First-principles data

Compound; Symmetry; Case; Functional; Remark; Result
delta-Al3Ni2; -; arsenic replacing aluminum (11-fold site), substitution level 1/18; PBEsol+DMFT; -; "largest lasting moment of a d shell in the paramagnet 0.030 μB; largest instantaneous moment of a d shell 0.946 μB"
tetragonal NaLiMnI4; I-4; -; PBEsol+DMFT; -; "largest lasting moment of a d shell in the paramagnet 4.861 μB; largest instantaneous moment of a d shell 4.875 μB"
monoclinic Ti6C5O; C2/m; (010)-oriented surface, film 4.5 angstroms in thickness; PBEsol+DMFT; -; "largest lasting moment of a d shell in the paramagnet 0.086 μB; largest instantaneous moment of a d shell 1.537 μB; mass enhancement of the quasiparticles 1.122"
monoclinic Mn2Fe4PdPtCo4; C2/m; -; PBEsol+DMFT; -; "largest lasting moment of a d shell in the paramagnet 3.719 μB; largest instantaneous moment of a d shell 3.842 μB"
trigonal Hf4Cr2CN5; P-3m1; neutral hafnium-on-chromium antisite defect, calculated in a cell of 48 atoms; PBEsol+DMFT; -; "largest lasting moment of a d shell in the paramagnet 2.670 μB; largest instantaneous moment of a d shell 2.975 μB"
cubic Ba2LaFeO6; Fm-3m; potassium replacing barium, substitution level 1/8; PBEsol+DMFT; not the ground state; "largest lasting moment of a d shell in the paramagnet 2.895 μB; largest instantaneous moment of a d shell 3.158 μB"
MgNiN; P42/mmc; -; PBEsol+DMFT; -; "largest lasting moment of a d shell in the paramagnet 0.239 μB; largest instantaneous moment of a d shell 1.049 μB"
rhombohedral Hf4IrCo3; R-3m; -; PBEsol+DMFT; -; "largest lasting moment of a d shell in the paramagnet 0.731 μB; largest instantaneous moment of a d shell 1.546 μB"
Cu2Sb-type MnAlGe; P4/nmm; Ru substituting for Mn, 1 in 8; PBEsol+DMFT; -; "largest lasting moment of a d shell in the paramagnet 2.266 μB; largest instantaneous moment of a d shell 2.775 μB"
L12 MnPt3; -; (311)-oriented surface, film 4.7 angstroms in thickness; PBEsol+DMFT; -; "largest lasting moment of a d shell in the paramagnet 4.092 μB; largest instantaneous moment of a d shell 4.178 μB"
trigonal TaCrN; P31m; carbon replacing nitrogen (site 2 of 2), substitution level 1/9; PBEsol+DMFT; -; "largest lasting moment of a d shell in the paramagnet 0.496 μB; largest instantaneous moment of a d shell 2.077 μB"
Fe3CoSi4; R3; -; PBEsol+DMFT; -; "largest lasting moment of a d shell in the paramagnet 0.391 μB; largest instantaneous moment of a d shell 1.633 μB"
Y3CoAlS7; P63; -; PBEsol+DMFT; -; "largest lasting moment of a d shell in the paramagnet 0.826 μB; largest instantaneous moment of a d shell 1.483 μB"
tetragonal BaFe2Se4; I4/m; (101)-oriented surface, film 8.6 angstroms in thickness; PBEsol+DMFT; not the ground state; "largest lasting moment of a d shell in the paramagnet 1.886 μB; largest instantaneous moment of a d shell 2.371 μB"
tetragonal Co8Al; I4/mmm; (001)-oriented surface, film 7.0 angstroms in thickness; PBEsol+DMFT; -; "largest lasting moment of a d shell in the paramagnet 1.424 μB; largest instantaneous moment of a d shell 1.803 μB; mass enhancement of the quasiparticles 3.744"
rhombohedral Hf4TiV2N7; R3m; niobium replacing hafnium (site 4 of 4), 25% Nb doping; PBEsol+DMFT; not the ground state; "largest lasting moment of a d shell in the paramagnet 1.900 μB; largest instantaneous moment of a d shell 2.405 μB"
TaRu3Al2; P4/mmm; -; PBEsol+DMFT; -; "largest lasting moment of a d shell in the paramagnet 0.069 μB; largest instantaneous moment of a d shell 1.453 μB"
monoclinic CoNi; C2/m; (001)-oriented surface, film 3.8 angstroms in thickness; PBEsol+DMFT; -; "largest lasting moment of a d shell in the paramagnet 1.322 μB; largest instantaneous moment of a d shell 1.766 μB; mass enhancement of the quasiparticles 3.600"
D022 niobium trialuminide; -; -; PBEsol+DMFT; -; "largest lasting moment of a d shell in the paramagnet 0.026 μB; largest instantaneous moment of a d shell 1.701 μB"
C15 NbCo2; Fd-3m; -; PBEsol+DMFT; -; "largest lasting moment of a d shell in the paramagnet 0.257 μB; largest instantaneous moment of a d shell 1.755 μB"
LaCoNi; P-6m2; neutral Ni-on-Co antisite, 24-atom cell; PBEsol+DMFT; -; "largest lasting moment of a d shell in the paramagnet 0.489 μB; largest instantaneous moment of a d shell 1.508 μB"
rhombohedral LiNbO2 (lithium niobite); R3m; (11-20)-oriented surface, film 5.8 angstroms in thickness; PBEsol+DMFT; -; "largest lasting moment of a d shell in the paramagnet 0.047 μB; largest instantaneous moment of a d shell 1.512 μB"
cubic Fe13Ge3; Pm-3m; lithium replacing iron (site 2 of 4), substitution level 1/26; PBEsol+DMFT; -; "largest lasting moment of a d shell in the paramagnet 2.397 μB; largest instantaneous moment of a d shell 2.638 μB"
trigonal Sc3Zr3MnAs2; P31m; neutral manganese-on-scandium antisite defect, calculated in a cell of 27 atoms; PBEsol+DMFT; -; "largest lasting moment of a d shell in the paramagnet 3.474 μB; largest instantaneous moment of a d shell 3.651 μB"
tetragonal Ta2FeB2; P4/mbm; -; PBEsol+DMFT; -; "largest lasting moment of a d shell in the paramagnet 1.402 μB; largest instantaneous moment of a d shell 2.068 μB"
tetragonal PbPdF4; I4/mcm; iron replacing palladium, substitution level 1/4; PBEsol+DMFT; -; "largest lasting moment of a d shell in the paramagnet 3.904 μB; largest instantaneous moment of a d shell 3.917 μB"
cubic WCrFeAl; F-43m; neutral aluminum-on-tungsten antisite defect, calculated in a cell of 32 atoms; PBEsol+DMFT; -; "largest lasting moment of a d shell in the paramagnet 1.424 μB; largest instantaneous moment of a d shell 2.294 μB"
monoclinic PtCo3Ni; Cm; -; PBEsol+DMFT; -; "largest lasting moment of a d shell in the paramagnet 1.159 μB; largest instantaneous moment of a d shell 1.753 μB; mass enhancement of the quasiparticles 2.728"
Pt5Ni4; I4/mmm; (110) surface, 5.7 Å film; PBEsol+DMFT; -; "largest lasting moment of a d shell in the paramagnet 0.530 μB; largest instantaneous moment of a d shell 1.073 μB; mass enhancement of the quasiparticles 2.033"
Ti2AlN; P63/mmc; Na substituting for Ti, 1 in 16; PBEsol+DMFT; -; "largest lasting moment of a d shell in the paramagnet 0.116 μB; largest instantaneous moment of a d shell 1.557 μB"
tetragonal Ta4Mn5Al; P4/mmm; neutral aluminum vacancy defect, calculated in a cell of 40 atoms; PBEsol+DMFT; doubtful: the result may owe much to the strain of another method's geometry; "largest lasting moment of a d shell in the paramagnet 1.579 μB; largest instantaneous moment of a d shell 2.471 μB"
Cr3Si; Pm-3n; -; PBEsol+DMFT; -; "largest lasting moment of a d shell in the paramagnet 0.161 μB; largest instantaneous moment of a d shell 1.919 μB"